HSE06 on r2SCAN geometries gives a Ga atom (bonded to 4 O at 1.79 to 1.88 Å) in InGaZnO4 in the amorphous state (defect-free, quenched sample 5) (remark: such values missed their lab check; a learned potential made the glass) a quadrupole interaction constant C_Q of the ⁷¹Ga nucleus of 19.8 MHz.